Computed values

When TiZrSi4 (Pm) is calculated with AM05, the density of states within about 0.4 eV of the Fermi level is 0.278 states/eV per atom.

We ran PBE+D3(BJ) on Sb substituting for Te (9-fold site) in TaW3S6Te2 (P3m1) (1 in 6) and found that its density of states within about 0.4 eV of the Fermi level is 0.188 states/eV per atom.

When a neutral H interstitial defect (H_i) in AgAu3 (C2/m) (36-atom simulation cell) is calculated with r2SCAN meta-GGA, the density of states within about 0.4 eV of the Fermi level is 0.254 states/eV per atom.

We ran DFT (PBEsol) on a neutral Zr-on-Hf antisite defect (ZrHf) in ordered Hf0.5Zr0.5N (P4/mmm) (32-atom simulation cell) and found that its density of states within about 0.4 eV of the Fermi level is 0.299 states/eV per atom.

We ran rev-vdW-DF2 on a Cl dopant on a Te site (ClTe) (site 2 of 3) in Hf3SSe2Te3 (P3m1) (8.33% Cl doping) and found that its density of states within about 0.4 eV of the Fermi level is 0.273 states/eV per atom.

We ran PW91 on C5HfNbTa3 (Cm) and found that its density of states within about 0.4 eV of the Fermi level is 0.638 states/eV per atom.

When InN4Ti3 (Pm-3m) is calculated with DFT-LDA, the density of states within about 0.4 eV of the Fermi level is 0.459 states/eV per atom.

When a neutral vacant Ti site (VTi) in IrO4Ti (I-4m2) (30-atom simulation cell) is calculated with DFT (PBE), the density of states within about 0.4 eV of the Fermi level is 0.582 states/eV per atom.

We ran DFT (PBE) on Nb3MoCrN5 (P3m1) and found that its density of states within about 0.4 eV of the Fermi level is 0.434 states/eV per atom.

We ran WC on Mg4SnSi (P4/mmm) and found that its density of states within about 0.4 eV of the Fermi level is 0.113 states/eV per atom.

We ran DFT (PBE) on Lu3Pt3InSn2 (Amm2) and found that its density of states within about 0.4 eV of the Fermi level is 0.434 states/eV per atom and its energy of mixing from LuPtSn and LuPtIn in the P-62m structure is -1.110 meV/atom.

We ran AM05 on AgAl2NiRu (I4mm) and found that its density of states within about 0.4 eV of the Fermi level is 0.523 states/eV per atom.

We ran DFT (PBE) on a Zn dopant on a Ge site (ZnGe) in ordered Sn0.5Ge0.5 (Fmmm) (doped with 4.17% zinc and biaxially strained by +3% in the (001) plane) and found that its density of states within about 0.4 eV of the Fermi level is 0.503 states/eV per atom.

We ran DFT (PBEsol) on a neutral vacant W site (VW) (site 1 of 2) in Si8TaW3 (Fmmm) (24-atom simulation cell) and found that its density of states within about 0.4 eV of the Fermi level is 0.304 states/eV per atom.

When Hf3Mo2N8W3 (Pm) is calculated with DFT-LDA, the density of states within about 0.4 eV of the Fermi level is 0.280 states/eV per atom and the energy of mixing from W3MoN4 and Hf3MoN4 in the Pmn21 structure is -124.8 meV/atom.

When C16 FeZr2 is calculated with DFT (PBE), the density of states within about 0.4 eV of the Fermi level is 1.061 states/eV per atom.

When an O dopant on a N site (ON) (site 6 of 6) in Hf2N6Ta3Zr (P3m1) (site fraction 1/24) is calculated with r2SCAN meta-GGA, the density of states within about 0.4 eV of the Fermi level is 0.290 states/eV per atom.

We ran DFT (PBEsol) on a 2D sheet of NbSSe and found that its density of states within about 0.4 eV of the Fermi level is 0.696 states/eV per atom.

When a Pt dopant on an Au site (PtAu) in AuGeSc (P63mc) (site fraction 1/12) is calculated with DFT (PBE), the density of states within about 0.4 eV of the Fermi level is 0.201 states/eV per atom.

When Pt2Si (I4/mmm) is calculated with DFT (PBE), the density of states within about 0.4 eV of the Fermi level is 0.279 states/eV per atom.

When a neutral vacant Ti site (VTi) in O3-NaO2Ti (28-atom simulation cell) is calculated with DFT (PBE), the density of states within about 0.4 eV of the Fermi level is 0.275 states/eV per atom, the spin polarisation near the Fermi level is 50.71 % and the largest spin moment on one atom is 0.428 μB.

We ran r2SCAN+D3(BJ) on MoSSe3Ta (P3m1) (remark: doubtful) and found that its density of states within about 0.4 eV of the Fermi level is 0.355 states/eV per atom.

When ScNbAl2Sb2 (F222) is calculated with LAK, the density of states within about 0.4 eV of the Fermi level is 0.412 states/eV per atom.

When a Ga dopant on a Be site (GaBe) in As2BeGe (R3m) (site fraction 1/7) is calculated with DFT (PBE), the density of states within about 0.4 eV of the Fermi level is 0.119 states/eV per atom.